{"formula": "CuCdF6", "sg": "R-3", "xc": "r2SCAN", "energy of formation [eV/atom]": -1.72}
{"formula": "TiV2Al2", "sg": "P4/mbm", "xc": "r2SCAN", "energy of formation [eV/atom]": -0.19}
{"formula": "Na2TlSbSe4", "sg": "I-4m2", "xc": "r2SCAN+rVV10", "energy of formation [eV/atom]": -0.68}
{"formula": "ScCoPtIn", "sg": "F-43m", "xc": "r2SCAN", "energy of formation [eV/atom]": -0.70}